DFT results

According to transition-state theory on optB88-vdW//r²SCAN+rVV10 (no better than guessing on published processes), the initial uptake of (cyclopentadienyl)trimethoxohafnium with no inhibitor on clean Cu(111) versus β-Si₃N₄(0001) with surface densities of 6.0 nm⁻² OH and 6.0 nm⁻² NH (10 Pa precursor partial pressure) (remark: r2SCAN+rVV10 missed its lab check on sticking probabilities; first steps on ideal surfaces, not a film's selectivity; the slab has a lower form; this approach missed its lab check on selectivity) has a decimal log of the ratio of uptake rates on Cu(111) and on OH-terminated Si₃N₄ at 250 °C of -6.0.